Simulation summary

SiF2 on am-HfO2 with a surface OH concentration of 6.7×10¹⁴ cm⁻², undissociated, 0.84 molecules/nm² by r2SCAN+rVV10 (remark: not checked against measurements; one small patch, and a learned potential made the glass) => binding energy to the surface (negative if bound) -1.40 eV
B2H6 adsorbed on bare α-quartz SiO2(0001), closed by siloxane bridges, coverage 0.70 per nm², intact by HSE06-D3//r2SCAN+rVV10 (remark: not checked against measurements) => binding energy to the surface (negative if bound) -0.29 eV
AlMe3 adsorbed on hydroxylated bixbyite In2O3(111), with 3.4 bridging OH per nm², undissociated, 0.56 molecules/nm² by RPBE-D3//r2SCAN+rVV10 (remark: not checked against measurements; counts from the monomer, though the vapour can be largely dimers; at best metastable, as a reacted form is lower in r2SCAN+rVV10) => binding energy to the surface (negative if bound) -1.59 eV
InEt3 adsorbed on amorphous InGaZnO4 with 6.9 OH per nm², undissociated, 0.86 molecules/nm² by ωB97M-V//r2SCAN+rVV10 (remark: not checked against measurements; one small patch, and a learned potential made the glass; the surface is metastable, as it has a lower form) => binding energy to the surface (negative if bound) -1.55 eV
AlMe2Cl adsorbed on Si(100)-(2×1), with one NH2 and one H on each dimer, and every NH2 on the same side of the row, undissociated, 0.85 molecules/nm² by r2SCAN+rVV10 (remark: not checked against measurements; counts from the monomer, though the vapour can be largely dimers) => binding energy to the surface (negative if bound) -1.63 eV
Cl adatom on clean RuAl(110), adsorbate surface density 1.00 × 10¹⁸ m⁻² by rev-vdW-DF2 (remark: the same calculation in r2SCAN+rVV10 missed its lab check) => binding energy to the surface (negative if bound) -3.70 eV, energy of adsorption from half an isolated Cl2 molecule -2.28 eV
SiH3Cl on Ru(0001) precovered with 0.25 ML O in hcp sites, (2×2) cell, undissociated, 0.99 molecules/nm² by RPBE (remark: not checked against measurements; at best metastable, as a reacted form is lower in r2SCAN+rVV10) => binding energy to the surface (negative if bound) -0.03 eV
WF6 adsorbed on bare Si0.5Ge0.5(100), with buckled dimers (p(2×2)), coverage 0.82 per nm², intact by RPBE-D3//r2SCAN+rVV10 (remark: the same calculation in r2SCAN+rVV10 missed its lab check; the gap nearly closes, so it's sensitive to the cell and method; one random arrangement of the alloy; at best metastable, as a reacted form is lower in r2SCAN+rVV10) => binding energy to the surface (negative if bound) -0.37 eV
BuSH adsorbed on bare Co(0001), coverage 1.19 per nm², intact by rev-vdW-DF2 (remark: the same calculation in r2SCAN+rVV10 missed its lab check; at best metastable, as a reacted form is lower in r2SCAN+rVV10) => binding energy to the surface (negative if bound) -1.42 eV
Ni(CH2CHCH2)2(ads) on NiSi(111) with Ni/Si termination by rev-vdW-DF2 (remark: this method missed its lab check) => ΔE_ads (negative for stable adsorption) -3.20 eV, energy of formation from Ni(s), CH4(g) and H2(g) 4.11 eV
SiMe3(OMe) adsorbed on fluorinated α-Al2O3(0001), with 15.3 bridging F per nm², coverage 0.73 per nm², intact by r2SCAN+rVV10 (remark: not checked against measurements) => binding energy to the surface (negative if bound) -0.42 eV
CH3I(ads) on CoSi2(110) with Co/Si termination by rev-vdW-DF2 (remark: this method missed its lab check) => ΔE_ads (negative for stable adsorption) -0.82 eV, E_f [CH4(g)/HI(g)/H2(g) reference] -0.16 eV